Computed values

Task: estimate the LAK on r²SCAN geometries result for an O atom (bonded to 2 Ga and 1 Zn; 3.16 Å from the defect) at an O vacancy (charge 0; the missing O was bonded to 2 Ga and 1 Zn; nearest metals Zn at 1.4 Å, Ga at 1.6 Å, Ga at 2.6 Å, Ga at 3.2 Å and Zn at 3.5 Å) in InGaZnO4 quenched into the amorphous state at 3 K ps⁻¹ (remark: such values missed their lab check; a learned potential made the glass).
Answer: NQCC C_Q for ¹⁷O 4.59 MHz